With HSE06 hybrid DFT, we obtain for tetragonal Sc$_{3}$Cu$_{2}$Zn (P4/mmm) a density of electronic states g(E) within roughly 0.2 eV on either side of the Fermi level of 0.482 states/eV per atom. With vdW-DF2, we obtain for orthorhombic Ru$_{2}$RhNiAl$_{4}$ (Pmm2) ([100] axis strained uniaxially by -1%) a density of electronic states g(E) within roughly 0.2 eV on either side of the Fermi level of 0.243 states/eV per atom, an E$_{strain}$ of 1.072 meV/atom and a uniaxial stress σ (positive in tension) of -2.271 GPa.